First-principles data

1. a-Si3N4 with an areal density of 4.3 per nm² for NH2 and 4.3 per nm² for NH, methoxo(methyl)bis(methylcyclopentadienyl)hafnium adsorbed on a full inhibitor layer of acetylacetone (enol) (bound by Hacac + NH2* → C5H7O2* + NH3; 3.4 per nm²), cell footprint 1.16 nm²: transition-state theory on ωB97M-V//r2SCAN+rVV10 (remark: not checked against measurements; one patch of a glass that a learned potential made; the slab has a lower form; with estimated vibrations) molecular desorption activation energy from the local Arrhenius slope at 250 °C 0.81 eV, 150 °C rate constant for desorption as the intact molecule, as log10(k/s⁻¹) 9.1, 250 °C rate constant for desorption as the intact molecule, as log10(k/s⁻¹) 11.0, 350 °C rate constant for desorption as the intact molecule, as log10(k/s⁻¹) 12.2
2. a-SiO2 slab with 4.1 surface OH per nm², RuO4 adsorbed on a full inhibitor layer of HCOOH (bound by HCOOH + OH* → CHO2* + H2O; 4.1 per nm²), less one molecule per cell,, cell footprint 1.45 nm²: transition-state theory on rev-vdW-DF2//r2SCAN+rVV10 (remark: not checked against measurements; one patch of a glass that a learned potential made; the slab has a lower form; with estimated vibrations) molecular desorption activation energy from the local Arrhenius slope at 250 °C 0.38 eV, 150 °C rate constant for desorption as the intact molecule, as log10(k/s⁻¹) 10.9, 250 °C rate constant for desorption as the intact molecule, as log10(k/s⁻¹) 11.7, 350 °C rate constant for desorption as the intact molecule, as log10(k/s⁻¹) 12.3
3. pristine W(110), C6H6 adsorbed, cell footprint 1.13 nm²: transition-state theory on optB88-vdW//r2SCAN+rVV10 (remark: not checked against measurements) molecular desorption activation energy from the local Arrhenius slope at 250 °C 2.26 eV, 150 °C rate constant for desorption as the intact molecule, as log10(k/s⁻¹) -9.6, 250 °C rate constant for desorption as the intact molecule, as log10(k/s⁻¹) -4.4, 350 °C rate constant for desorption as the intact molecule, as log10(k/s⁻¹) -1.0, 450 °C rate constant for desorption as the intact molecule, as log10(k/s⁻¹) 1.5
4. a-Al2O3 slab with 7.2 surface OH per nm², Mo(CO)6 adsorbed on a full inhibitor layer of (dimethylamino)dimethyl(octyl)silane (bound by SiMe2(nOct)(NMe2) + H* → SiC10H23* + C2H7N; 2.7 per nm²), less one molecule per cell,, cell footprint 1.11 nm²: transition-state theory on optB88-vdW//r2SCAN+rVV10 (remark: not checked against measurements; one patch of a glass that a learned potential made; the slab has a lower form; with estimated vibrations) molecular desorption activation energy from the local Arrhenius slope at 250 °C 0.64 eV, 150 °C rate constant for desorption as the intact molecule, as log10(k/s⁻¹) 8.8, 250 °C rate constant for desorption as the intact molecule, as log10(k/s⁻¹) 10.3, 350 °C rate constant for desorption as the intact molecule, as log10(k/s⁻¹) 11.2
5. pristine Ru(0001), MoO2Cl2 adsorbed on a full inhibitor layer of ethanol (bound by EtOH → C2H5O* + ½ H2; 5.7 per nm²), cell footprint 1.57 nm²: transition-state theory on rev-vdW-DF2//r2SCAN+rVV10 (remark: not checked against measurements; the adsorbed precursor is ionized, so this holds only at about one per cell; with estimated vibrations) molecular desorption activation energy from the local Arrhenius slope at 400 °C 0.50 eV, 250 °C rate constant for desorption as the intact molecule, as log10(k/s⁻¹) 11.6, 400 °C rate constant for desorption as the intact molecule, as log10(k/s⁻¹) 12.7